DFT results

r²SCAN run on tetragonal ScTiSb (P4/nmm) finished: Sc 3d projected DOS at the Fermi level (states/eV per Sc atom) = 0.99, Ti 3d projected DOS at the Fermi level (states/eV per Ti atom) = 0.98, Sb 5s projected DOS at the Fermi level (states/eV per Sb atom) = 0.005, Sb 5p projected DOS at the Fermi level (states/eV per Sb atom) = 0.042
r²SCAN+rVV10 shifted to the HSE06 gap run on monoclinic Hf2TiS6 (C2/m) finished: static index of refraction (electronic only) = 3.02, high-frequency dielectric constant = 9.14, 589 nm refractive index = 3.77, long-wavelength birefringence = 0.497, birefringence (λ = 589 nm) = 0.810, absorption threshold for vertical transitions at α = 1 μm⁻¹ = 1.49 eV
r²SCAN run on NiSnGe (F-43m) finished: nearest-neighbour bond length d(Ni–Ge) = 2.58 angstrom, nearest-neighbour bond length d(Ni–Sn) = 2.58 angstrom
HSE06 run on monoclinic Tl2(OH)Cl (P21/m) finished: computed band gap = 2.72 eV
r²SCAN run on tetragonal Mg3HfZn4 (I4/mmm) finished: ε_2^inter(3 eV) = 20, ε_2^inter(5 eV) = 4.6
r²SCAN run on tetragonal Sr2Pd4InGe3 (P-4m2) finished: formation energy per atom = -0.71 eV/atom
r²SCAN run on TiSnS2 (R-3m) finished: elastic stiffness C11 = 122 GPa, elastic stiffness C12 = 38.4 GPa, elastic stiffness C13 = 22.8 GPa, elastic stiffness C33 = 160 GPa, elastic stiffness C44 = 9.4 GPa, elastic stiffness C14 = -0.9 GPa
r²SCAN run on hexagonal BaZnGe (P63/mmc) finished: Ba 5d projected DOS at the Fermi level (states/eV per Ba atom) = 0.30, Zn 3d projected DOS at the Fermi level (states/eV per Zn atom) = 0.005, Ge 4s projected DOS at the Fermi level (states/eV per Ge atom) = 0.004, Ge 4p projected DOS at the Fermi level (states/eV per Ge atom) = 0.18
r²SCAN+U+rVV10 run on triclinic KAg2MoCl8 (P-1) finished: K 3p orbital occupancy per atom = 6.0, occupied K 3p band centre relative to E_F = -12.53 eV, Ag 4d orbital occupancy per atom = 9.7, occupied Ag 4d band centre relative to E_F = -2.49 eV, Mo 4d orbital occupancy per atom = 4.4, Cl 3p orbital occupancy per atom = 5.4
r²SCAN run on monoclinic LaSc3Se6 (P21/m) finished: electron effective mass m_e* along the b direction = 0.48 m_0, electron effective mass along [101] = 1.1 m_0, electron effective mass along [10−1] = 1.9 m_0
r²SCAN+rVV10 run on monoclinic (H3O)HSO4 (P21/c) finished: m*_DOS (electrons) = 0.54 m_0, N_C (300 K) = 9.9e+18 cm⁻³, spacing of the two lowest CBs = 2.18 eV, hole mass = 16 m_0, hole density-of-states effective mass = 16 m_0, effective density of states in the valence band at 300 K = 1.6e+21 cm⁻³
r²SCAN run on monoclinic Y2AuZn (Pm) finished: volume-normalized absorption cross section of a small nanosphere in water (400–700 nm) = 29 μm²/μm³, volume-normalized absorption cross section of a small nanosphere in water (700–1350 nm) = 5.4 μm²/μm³
r²SCAN run on hexagonal YPdIn (P-62m) finished: elastic stiffness C11 = 134 GPa, elastic stiffness C12 = 75.6 GPa, elastic stiffness C13 = 85.8 GPa, elastic stiffness C33 = 98.6 GPa, elastic stiffness C44 = 43.9 GPa
HSE06 run on hexagonal Rb2Zn2SbAs (P-6m2) finished: computed minimum direct band gap = 0.33 eV, computed electronic band gap E_g with SOC included = 0.14 eV, computed direct band gap with SOC = 0.14 eV
r²SCAN run on tetragonal YRhSbO (P4/nmm) finished: ρλ product along the least favorable axis = 444 ×10⁻¹⁶ Ω m²
r²SCAN+U shifted to the HSE06 gap run on rhombohedral SrMn(SO4)2 (R-3) finished: absorption threshold for vertical transitions at α = 1 μm⁻¹ = 7.60 eV, computed absorption onset relative to the band gap = 1.31 eV, absorption threshold for vertical transitions at α = 10 μm⁻¹ = 8.06 eV, linear absorption coefficient (direct transitions, 589 nm) = 0.00 per μm, η_max of an ideal 0.5 μm thick solar cell (direct transitions only) = 0.0 %